Calculated properties

1. MgO: MgO with 2 B, 1 C and 1 O added, and 2 Mg removed, in charge state +1, structure 6df9f4: PBEsol net change in energy since the start -3.07 eV
2. LiBeN(0001) surface (R-3m, No. 166): r2SCAN meta-GGA surface energy 0.36 J/m^2
3. LaBS3(100) surface (Pna21, No. 33): r²SCAN+rVV10 surface energy 0.53 J/m^2
4. NiAuSb2 (Pnnm): r2SCAN meta-GGA heat of formation -0.05 eV/atom
5. Li2ZnCl4 (I4/mmm, No. 139): r2SCAN meta-GGA theoretical energy gap 3.85 eV
6. Br–Si–NH–Si(O)–OCH3 dimers at +0.5% strain: GGA-PBE strain and steric energy penalty 0.81 eV per dimer, electron removal energy 4.20 eV
7. Tl2Cu2SiO4 (C2/c, No. 15): r²SCAN+rVV10 heat of formation -1.41 eV/atom
8. Cs2Al2O(PO4)2 (P-1, No. 2): r2SCAN meta-GGA total magnetic moment per atom 0.00 μB per atom